Computed values

PBEsol+D3 run on PbCl2-type BaCl2, (010) surface plane, d_slab = 4.7 Å finished: electron affinity = 2.29 eV
MACE-MPA-0 (machine-learned potential) run on beta′-AuZn, neutral Zn vacancy, 32-atom simulation cell, Au-rich chemical potentials finished: formation energy = 0.11 eV
rev-vdW-DF2 run on GeSi2C2Sn in No. 44, (100) surface plane, d_slab = 9.3 Å finished: work function = 4.50 eV
PBE+D3(BJ) run on BiSbTe3 in No. 12, 2D sheet, 2L finished: cleavage energy = 0.47 J/m²
PET-OMat-S (machine-learned potential) run on intermetallic Be4ReGa in No. 216, Ge substituting for Ga, 1 out of 8 finished: substitution energy = 0.19 eV
LDA run on SnSi2CGe2 in P3m1, neutral Sn vacancy, 24-atom cell finished: net spin moment of the cell = 0.000 μB, largest spin moment on one atom = 0.000 μB
rev-vdW-DF2 run on H2CoO2 in P-3m1 finished: density of states within about 0.2 eV of the Fermi level = 0.918 states/eV per atom, spin polarisation near the Fermi level = -99.88 %, largest spin moment on one atom = 2.612 μB
MACE-MPA-0 (machine-learned potential) run on BaLa2ZrO6 (barium lanthanum zirconium oxide) in No. 14, (001) surface plane, d_slab = 9.0 Å finished: surface energy = 0.66 J/m²
PBE run on ordered InP0.5Sb0.5 in No. 166 finished: volume = 25.0 Å³ per atom
PET-OMat-S (machine-learned potential) run on intermetallic RuFe2Ni in No. 123 finished: bulk modulus = 163 GPa
PET-MAD-S 1.6+D3(BJ) (machine-learned potential) run on Na2TiMoO6 in R3 finished: shear modulus (Hill average) = 25.79 GPa, Young's modulus (Hill average) = 71.94 GPa, elastic constant C11 = 213.4 GPa, elastic constant C12 = 91.23 GPa, elastic constant C13 = 58.75 GPa, elastic constant C33 = 187.2 GPa
LDA run on ZrTiO4 in C2/m, (110) surface, 7.4 Å film (remark: doubtful: it includes the strain energy of another functional's geometry) finished: surface energy = 0.92 J/m²